First-principles data

dipotassium oxide (No. 62) | DFT-PBEsol | optical constant k at λ = 193 nm: 0.891
MgBe$_{4}$Te$_{5}$ (No. 119) | DFT-PBEsol | optical constant k at λ = 193 nm: 2.693
barite-type barium chromate | DFT (r2SCAN) (remark: doubtful: two programs disagree under PBEsol) | optical constant k at λ = 193 nm: 1.298
AuBSe$_{2}$ (No. 122) | DFT-PBEsol | optical constant k at λ = 193 nm: 1.903
lead metagermanate (No. 59) | rev-vdW-DF2 | optical constant k at λ = 193 nm: 1.328
perovskite yttrium scandate | DFT (r2SCAN) (remark: doubtful: two programs disagree under PBEsol) | optical constant k at λ = 193 nm: 0.999
BiInRb$_{2}$Br$_{6}$ (No. 225) | DFT-PBEsol | optical constant k at λ = 193 nm: 0.521
NiAs-type barium monoxide | DFT-PBEsol (remark: doubtful: two programs disagree under PBEsol) | optical constant k at λ = 193 nm: 1.294
GaNaPH (No. 186) | DFT-PBEsol | optical constant k at λ = 193 nm: 2.236
Al$_{4}$InAs$_{4}$Sb (No. 119), pressurized to 8 GPa | DSH (remark: doubtful) | optical constant k at λ = 193 nm: 2.940
PSeCl (P21/m) | r²SCAN+D3(BJ) (remark: doubtful: it relaxed to a cell whose proportions differ from the given one's by over 8%) | optical constant k at λ = 193 nm: 2.130